Calculated properties

Q: What does DFT-HSE06 give for interstitial H in the HfSiO4/Si(001) interface region (0.1 Å into the Si from interface 2, the lower (001) face of Si against HfSiO4, bonded to 1 O at charge +1, bonded to 1 Si at charge -1) (remark: one site in one model; its rebonding leaves an atom further out short of a bond; this method missed its lab check)?
A: The Fermi energy relative to the Si VBM at which charge states +1 and -1 are equally stable is 0.78 eV, the (+1/-1) charge transition level below the CBM of Si is 0.35 eV, the (+1/-1) charge transition level above the VBM of amorphous HfSiO4 is 4.11 eV and the energy from the +1/-1 transition level up to the amorphous HfSiO4 CBM is 1.78 eV.

Task: estimate the optB88-vdW on rev-vdW-DF2 geometries result for an ordered monolayer of the carboxylic acid C12H24O3 (R-COOH → RCOO* + ½ H2, R = 11-hydroxyundecyl) on bare RuAl(110) (3.19 molecules per nm², 2 per cell) (remark: this kind of calculation missed its lab check; r2SCAN+rVV10's magnetism here may be an artefact; such changes were mostly too negative; noisy by about 0.05 eV).
Answer: ΔWF upon coating -1.06 eV

Q: What does ωB97M-V//ωB97X-D3(BJ) give for gaseous Ni(SiHCl2)Cl?
A: The ΔE(singlet → triplet) is 25.3 kJ/mol.

Q: What does DD-RSH-CAM give for Au on Al's site in ScAl7N8 (Cm) (an ordered alloy, on the 2a site with 4 N neighbours at a mean 1.91 Å)?
A: The no-phonon line energy for electron trapping by the defect in charge state -1 is 3.06 eV, the Franck–Condon shift for electron capture at charge -1 is 0.60 eV, the average phonon energy for electron capture in charge state -1 is 78 meV, the lower bound on the Huang–Rhys factor S for electron capture in charge state -1 is 7.6, the classical barrier for nonradiative electron capture in the -1 charge state is 2.54 eV and the luminescence band maximum for radiative capture of an electron by the defect with charge -1 is 2.46 eV.

Task: estimate the DFT-r2SCAN result for an O atom (bonded to 2 Ga and 1 Zn; 2.95 Å from the defect) at an O vacancy holding one H (charge +1; as H on metal; the missing O was bonded to 2 Ga and 2 Zn; nearest metals Zn at 1.9 Å, Ga at 1.9 Å, Zn at 2.4 Å, Ga at 2.4 Å and Zn at 3.4 Å) in amorphous oxide of Ga and Zn in the atomic ratio 2:1 (remark: not checked against measurements; a learned potential made the glass; without the cell's charged background, about 0.2 eV higher per unit of positive charge; with the core hole its sign may differ).
Answer: O 1s BE shift (initial state only) vs. mean O BE of the defect-free film 0.54 eV and O 1s BE shift (initial state only, same atom, defective minus pristine) 0.28 eV

Task: estimate the HISS result for V_O with added H near the a-ZrO2/a-Al2O3 interface (depth in a-Al2O3 = 1.9 Å, relative to interface 1) (remark: one site in one model; a metastable level in HSE06; the passivant doesn't stay bonded at the defect; the same calculation in HSE06 missed its lab check).
Answer: (+2/+1) charge transition level above the VBM of amorphous ZrO2 2.30 eV

Q: What does PBEsol on r2SCAN geometries give for a Re_i center in hexagonal Ta2AlC (P6_3/mmc, hexagonal) (remark: not checked against measurements)?
A: The E_sol(Re) vs. bulk Re is 2.36 eV.

Q: What does r2SCAN+rVV10 give for SiMe3(NHSiMe3) adsorbed on Si0.5Ge0.5(100), with OH on each dimer's Si and H on its Ge, on alternate sides of the row (coverage 0.82 per nm², intact) (remark: one random arrangement of the alloy)?
A: The surface distortion energy is 0.08 eV, the deformation energy of the adsorbate is 0.06 eV, the E_int between the deformed adsorbate and surface is -0.96 eV and the nonlocal correlation contribution to the adsorption energy (dispersion) is -0.41 eV.

Task: estimate the HSE06 on r2SCAN geometries result for an O atom (bonded to 1 In, 1 Ga and 2 Zn; 3.53 Å from the defect) at interstitial H (charge -1; as H on metal; nearest metals Zn at 1.7 Å, In at 1.8 Å, Zn at 2.8 Å, Ga at 3.1 Å and In at 3.2 Å) in amorphous In-Ga-Zn-O (In:Ga:Zn = 3:1:1) (remark: such values missed their lab check; a learned potential made the glass; usually not the lowest form at this charge; the sign means little, as η is near 1).
Answer: ¹⁷O C_Q 2.12 MHz

Task: estimate the rev-vdW-DF2 result for SiH3N(CH3)2* → SiH2N(CH3)2* + H* on the Si-terminated NiSi2(111) surface with 5.2 CH2CHCH2/nm² preadsorbed (slab area 1.15 × 10⁻¹⁴ cm² per cell) (remark: this method missed its lab check on clean surfaces' barriers; the layer has a lower arrangement that the search missed; the surface itself rearranges; the search may have missed a lower arrangement of the layer; the barrier may be too low, as DFT didn't follow the whole path).
Answer: ETS − E(gas-phase reactant) 1.49 eV

Q: What does PBEsol ΔSCF on r2SCAN geometries give for the V_Sb-V_Ga complex in GaSb (gallium antimonide) (charge -2, atom: Ga with 4 Sb at 2.64 to 2.68 Å, 4.2 Å from the defect) (remark: such values missed their lab check, which had only other elements; one k-point can split like atoms by about 0.3 eV)?
A: The EB(Ga 2p) − EB(Ga 2p, perfect crystal) is -0.55 eV.

Q: What does LAK on r2SCAN geometries give for an O atom (bonded to 4 In; 2.84 Å from the defect) at an O vacancy (charge +2; the missing O was bonded to 3 In; nearest metals In at 1.9 Å, In at 2.2 Å, In at 2.5 Å, In at 3.0 Å and In at 3.2 Å) in amorphous oxide of In and Zn in the atomic ratio 2:1 (remark: such values missed their lab check; a learned potential made the glass)?
A: The ¹⁷O C_Q is -3.18 MHz.